Calculated properties

*SiHI₃ → *SiI₃ + *H over Cu(111); RPBE//rev-vdW-DF2 (remark: it probably has a faster way to split; no saddle was found on the path; further bonds break past the saddle; the top lies below the separated reactants or products); apparent activation energy along the proposed path, relative to the reactant in the gas phase: 0.43 eV
rutile SnO2 (space group P42/mnm), Ag on Sn's site; DD-RSH-CAM; d_NN(Ag–O) at q = -2: 2.13 Å; Ag displacement from the ideal lattice site, charge state -2: 0.00 Å